gas-phase reaction SiH(NMe2)3 + H2O → Si(NMe2)3(OH) + H2 by ωB97M(2)//PBE0-D3(BJ) -> ΔH_rxn at 298 K -102.3 kJ mol⁻¹
the gas-phase reaction Ru(C2H5)Cp(CO)2 + Si(OH)4 → Ru(OSi(OH)3)(C2H5)(CO)2 + CpH, second reactant: a molecular model of a silanol, in a model with no Si-H; surface modeled: silica by PBE0-D3(BJ)//ωB97X-D3(BJ) (remark: not checked against measurements; the saddle lies below the separated products; another of the model's groups binds in the highest saddle, which may lie too low; part of the path wasn't followed, so the barrier may be higher) -> enthalpy of the singlet transition state relative to the separated reactants at 298 K 107.0 kJ mol⁻¹
clean (10-10)-oriented AlN surface, O atom (bonded to H and C; donating an H bond to N) of intact adsorbed acetic acid, surface concentration Γ = 1.08 nm⁻² by PBEsol ΔSCF on r2SCAN+rVV10 geometries (remark: its lab check passed, but had no case like this; at best metastable, as a reacted form is lower) -> O 1s core-level binding energy (CLBE, from the surface's pre-adsorption vacuum level, aligned to one measured peak) 536.37 eV
palladium monoselenide (PdSe) [No. 84], r2SCAN-relaxed structure by r2SCAN+SOC + Boltzmann transport with a constant mean free path (remark: not checked against measurements; its Fermi surface is small, so slight doping could change this greatly; it has a gap, or nearly one, in some functional, so may be no metal) -> relative resistivity change in a transverse magnetic field (orbital effect, averaged over three axes, B times mean free path of 100 T nm) 1.9 %, relative resistivity change in a transverse magnetic field (orbital effect, averaged over three axes, B times mean free path of 1000 T nm) 140 %, longitudinal orbital MR (three-axis average, field × mean free path = 100 T nm) 0.15 %, longitudinal orbital MR (three-axis average, field × mean free path = 1000 T nm) 3.7 %
the reaction Cu(hfac)(vtms)* → Cu(CF3C(O)CC(CF3)O)(vtms)* + H* on Al-terminated θ-CuAl2(001), hfac: hexafluoroacetylacetonate, vtms: vinyltrimethylsilane, SiC5H12 by r2SCAN+rVV10//rev-vdW-DF2 (remark: this method puts whole depositions too far uphill) -> energy change of the surface reaction, each species adsorbed on its own 0.47 eV
clean W(110), C atom (in C2H6N; bonded to 3 H and N; one of 2 alike) of the adsorbed product of the step Ti(NMe2)4 → Ti(NMe2)3* + NMe2*, surface concentration Γ = 0.88 nm⁻² by r2SCAN ΔSCF on r2SCAN+rVV10 geometries (remark: not checked against measurements; the product may have lower forms) -> C 1s binding energy shift with respect to C bound to 3 H and one N in gas-phase TDMAT (work function of the adsorbate-free surface added) -0.63 eV, initial-state part of the C 1s shift (relative to C bonded to 3 H and N in gaseous Ti(NMe2)4, after adding the adsorbate-free surface's work function) 1.80 eV, final-state (screening) part of the C 1s shift (relative to C bonded to 3 H and N in gaseous Ti(NMe2)4, after adding the adsorbate-free surface's work function) -2.43 eV
non-polar orthorhombic (Pbcn) HfO2 with Gd on 3.12% of the cation sites and Nb on 3.12% of the cation sites, stress-free, one quasi-random Hf30GdNbO64 cell by DFT-LDA (remark: not checked against measurements) -> total energy relative to the ferroelectric orthorhombic phase (Pca21) 119.8 meV per formula unit
a free-standing (111) film of 2 cation layers cut from polar orthorhombic (Pca21) HfO2, polar axis c, with 4 H2O taken up on each face per 45 Å² cell by r2SCAN on r2SCAN+rVV10 geometries (remark: not checked against measurements) -> E(parent bulk) − E(monoclinic P21/c bulk) 61.7 meV per cation
non-crystalline Si3N4 functionalized with NH2 at 4.3 groups/nm² and NH at 4.3 groups/nm², F atom (bonded to Si of the surface) of reacted SiF4 (split into F3Si (on N) and F (on Si)), surface concentration Γ = 0.86 nm⁻² by PBEsol ΔSCF on r2SCAN+rVV10 geometries (remark: its lab check passed, but had no case like this; one small patch, and a learned potential made the glass; the surface is metastable, as it has a lower form; other products may be lower) -> F 1s core-level binding energy (CLBE, from the surface's pre-adsorption vacuum level, aligned to one measured peak) 689.78 eV
bare TiN(100), reaction [C2H5O]* + Ru(EtCp)2 → EtCp* + [C2H5O]Ru(EtCp) (Ru(EtCp)2 = bis(ethylcyclopentadienyl)ruthenium) at a full inhibitor layer of ethanol (bound by EtOH → C2H5O* + ½ H2; 6.7 per nm²), less one molecule per cell,, 1.78 nm² cell by r2SCAN+rVV10 (remark: not checked against measurements; a lower path may exist; from a constrained structure, not a true saddle; its electronic state is in doubt) -> activation energy from the adsorbed state 5.89 eV
reaction CoCp(CO)* → Co(CO)* + (Cp)* on Si-terminated CoSi2(111) by optB88-vdW//rev-vdW-DF2 (remark: this method puts whole depositions too far uphill) -> energy change of the surface reaction, each species adsorbed on its own -0.30 eV
oxygen vacancy near the a-Al2O3/a-InGa3Zn2O8 interface, mixed Al/Ga/Zn coordination (1/1/1), 0.3 Å inside a-InGa3Zn2O8 from interface 1 by r²SCAN (remark: one site in one model; shallow levels aren't counted; includes a wider rearrangement of the stack; a lower structure may be missing) -> stable charge q between the valence and conduction band edges of a-InGa3Zn2O8 2 e
monoclinic (P21/c) HfO2 with Sc on 12.5% of the cation sites and Ta on 12.5% of the cation sites, stress-free, one quasi-random Hf24Sc4Ta4O64 cell by r²SCAN (remark: not checked against measurements) -> ε∞ (mean) 4.67
Mg-doped m-HfO2 (P21/c), 6.25 cat% Mg, with 3.12% compensating O vacancies, lattice-matched to the polar phase's (001) plane under +2% biaxial strain, own minimum-energy orientation, cation disorder from a single Hf30Mg2O62 SQS by r²SCAN (remark: not checked against measurements) -> εr^S (static, mean) 17.0, clamped static ε⊥ with the long axis and the twofold axis in-plane 18.5, ε∞ (mean) 4.41, lowest principal static κ at fixed strain 14.8, intermediate principal low-frequency dielectric constant at constant strain, ionic plus electronic 17.5, largest principal static εr at constant strain 18.6
zinc–technetium neutral-atom pair in isolation, lowest-energy spin-unrestricted solution found by scalar-relativistic Hartree-Fock (remark: unlike r2SCAN's) -> twice the total spin projection (2S_z) at 0.6 Å 3, twice the total spin projection (2S_z) at 0.7 Å 3, twice the total spin projection (2S_z) at 0.8 Å 3, twice the total spin projection (2S_z) at 0.9 Å 3, twice the total spin projection (2S_z) at 1.4 Å 3, twice the total spin projection (2S_z) at 1.8 Å 5
hydroxylated monoclinic ZrO2(-111), with 4.5 bridging OH per nm², reaction O-H* + O-Hf(NMe2)3* → (O)2Hf(NMe2)2* + HNMe2 (later ligand exchange; following O-H* + Hf(NMe2)4 → O-Hf(NMe2)3* + HNMe2; the grafted Hf is bonded to two O of the surface), 1.33 nm² cell by rev-vdW-DF2//r2SCAN+rVV10 (remark: r2SCAN+rVV10 missed its lab check on barriers; may be largely strain) -> E_act 1.09 eV, reverse activation energy from the adsorbed products 1.01 eV
Ni2Y [No. 227], r2SCAN-relaxed structure by LAK -> ⟨vF⟩ 3.95 ×10⁵ m/s
the aqueous cleavage of the Sc-N bond of Sc(OH)2(H2O)-NHSc(OH)2(H2O) (a cluster model of ScN) by HF with H3O⁺, 3 further explicit waters, etchant at 1 mol/L, its parts already together, a path on which the metal first binds the new group by B3LYP-D4/C-PCM (remark: this method missed its lab check; rough, as its top isn't a saddle; the metal has fewer neighbors than in many solids, so may react far more easily than its film; the metal may hold too few waters; ωB97M-V's barriers on metals are below measured ones; forms with a further bridge, which can be much lower, were left out) -> ΔG(lower → upper point) at T = 25 °C using the barrier-determining pair from ωB97M-V 62.8 kJ mol⁻¹
O2 adsorbed on bare α-MoO3(010), coverage 0.77 per nm², intact by rev-vdW-DF2//r2SCAN+rVV10 (remark: not checked against measurements) -> E_ads (negative for stable adsorption) -0.08 eV
bond scission of adsorbed BH2 that gives BH* and H* on molybdenum (111) by harmonic transition-state theory on optB88-vdW//rev-vdW-DF2 (remark: the same calculation in rev-vdW-DF2 missed its lab check on barriers) -> decadic logarithm of the forward rate coefficient in s⁻¹ at 200 °C 8.6, decadic logarithm of the forward rate coefficient in s⁻¹ at 300 °C 9.4, decadic logarithm of the forward rate coefficient in s⁻¹ at 400 °C 10.0, log10 of the reverse rate constant in s⁻¹ at 300 °C, per site at unit coverages 8.6
amorphous SiO2 with 4.1 OH per nm², O atom (in a molecule with no bond to the surface; bonded to H and C; donating an H bond to O) of intact adsorbed EtCOOH, coverage 0.69 per nm² by PBEsol ΔSCF on r2SCAN+rVV10 geometries (remark: not checked against measurements; one small patch, and a learned potential made the glass; the surface is metastable, as it has a lower form) -> core-level O 1s binding-energy shift (relative to O bonded to H and C in gaseous EtCOOH) -0.88 eV
dissociative electron attachment to gas-phase GaCl2(NC4H8) yielding Cl⁻ and GaCl(NC4H8), ligand: pyrrolidino by r2SCAN-D4//ωB97X-D3(BJ) (remark: not checked against measurements) -> thermochemical threshold at 0 K 0.73 eV
anosovite-type tritantalum pentanitride, point defect Zn_i by HSE (remark: a further charge may be stable; a lower state may be missing; this method missed its lab check) -> most positive stable charge state 2 e, minimum stable charge state 0.00 e
gas-phase reaction Zr(OMe)4(NH3) → Zr(OMe)4 + NH3 by PBE0-D3(BJ) -> Zr-N bond length to the leaving ligand in the reactant 2.458 angstrom, total WMBO to the leaving ligand 0.28, compliance-based force constant of the bond that breaks 73 N/m, QTAIM charge of the leaving ligand in the reactant 0.07 e, vertical electronic dissociation energy (unrelaxed fragments) 94 kJ mol⁻¹